Computed values

V7Ir (I4/mmm) by PBEsol+DMFT → largest lasting magnetic moment of any d shell in the paramagnetic regime 0.286 μB, highest instantaneous on-site magnetic moment of the d electrons 1.899 μB, m*/m_band 1.268
D019 Fe3Ga (P63/mmc), -1% uniaxial strain along [0001] by PBEsol+DMFT → largest lasting magnetic moment of any d shell in the paramagnetic regime 1.441 μB, highest instantaneous on-site magnetic moment of the d electrons 2.172 μB, m*/m_band 3.697
FeNi2Ga (P4/mmm, tetragonal) by PBEsol+DMFT → largest lasting magnetic moment of any d shell in the paramagnetic regime 2.102 μB, highest instantaneous on-site magnetic moment of the d electrons 2.444 μB
CrS (P63/mmc, hexagonal) by PBEsol+DMFT (remark: not the ground state) → largest lasting magnetic moment of any d shell in the paramagnetic regime 2.853 μB, highest instantaneous on-site magnetic moment of the d electrons 3.220 μB
Be4FeGe (F-43m, cubic) by PBEsol+DMFT → largest lasting magnetic moment of any d shell in the paramagnetic regime 0.069 μB, highest instantaneous on-site magnetic moment of the d electrons 1.582 μB, m*/m_band 1.072
MoTaSe4 (C2/m, monoclinic) by PBEsol+DMFT → largest lasting magnetic moment of any d shell in the paramagnetic regime 0.316 μB, highest instantaneous on-site magnetic moment of the d electrons 1.837 μB, m*/m_band 1.169
VMn3Te8 (R-3m, rhombohedral) by PBEsol+DMFT → largest lasting magnetic moment of any d shell in the paramagnetic regime 3.123 μB, highest instantaneous on-site magnetic moment of the d electrons 3.350 μB
SrRhAs (P213) by PBEsol+DMFT → largest lasting magnetic moment of any d shell in the paramagnetic regime 0.032 μB, highest instantaneous on-site magnetic moment of the d electrons 1.096 μB, m*/m_band 1.063